DFT-LDA gives O incorporated on the F sublattice (O_F) (1-fold site) in F4Pd [Fdd2] (12.5% O) a net spin magnetization integrated over the cell of 1 μB and a maximum local spin moment of 0.541 μB. BLYP gives a neutral Ca vacancy (site 2 of 2) in SrCa4S5 [C2/m] (30-atom cell) (remark: doubtful: the moment doesn't fit the electron count, so bands are partly filled on this k-mesh) a net spin magnetization integrated over the cell of 1.214 μB and a maximum local spin moment of 0.205 μB. GGA-PBEsol predicts that neutral H at an interstitial site (H_i) in GdKTe2 [R-3m] (28-atom cell) has a net spin magnetization integrated over the cell of 48 μB and a maximum local spin moment of 6.940 μB. HLE16 gives Ti incorporated on the In sublattice (Ti_In) in ordered In0.5Ga0.5P0.25As0.75 [Amm2] (1 in 8) a net spin magnetization integrated over the cell of 1 μB and a maximum local spin moment of 1.255 μB.